Task: estimate the DFT (r2SCAN) result for Ca2Mg2SnGe (space group Imma, orthorhombic) (remark: doubtful: the gap is so narrow that the bands may be inverted).
Answer: electron band mass 0.43 m_e

Task: estimate the vdW-DF-C09 result for Zr3S2Se4 (space group R3, rhombohedral).
Answer: electron band mass 0.54 m_e

Task: estimate the DFT (r2SCAN) result for Ca2Ga4Se3S5 (space group Pm, monoclinic).
Answer: electron band mass 0.45 m_e

Task: estimate the DFT (PBEsol) result for TlPSSe2 (space group Immm, orthorhombic).
Answer: electron band mass 0.70 m_e

Q: What does DFT (LDA) give for FrYTe2 (space group P63/mmc)?
A: The electron band mass is 0.42 m_e.

Q: What does AM05 give for SrPb2S3 (space group P-3m1, trigonal)?
A: The electron band mass is 0.24 m_e.

Q: What does DFT (PBEsol) give for Na2HfSO6 (space group R-3)?
A: The electron band mass is 0.54 m_e.

Q: What does DFT (r2SCAN) give for aluminum orthoniobate (space group Cmmm, orthorhombic)?
A: The electron band mass is 0.93 m_e.

Q: What does DFT (r2SCAN) give for HgHfI6 (space group R-3, rhombohedral)?
A: The electron band mass is 0.96 m_e.

Q: What does DFT (PBEsol) give for FrPtH (space group Cmcm, orthorhombic)?
A: The electron band mass is 0.32 m_e.

Q: What does vdW-DF2 give for AuH4WNS4 (space group I-4)?
A: The electron band mass is 1.83 m_e.

Q: What does TASK give for CaMg7SeSTe6 (space group Pm, monoclinic)?
A: The electron band mass is 0.30 m_e.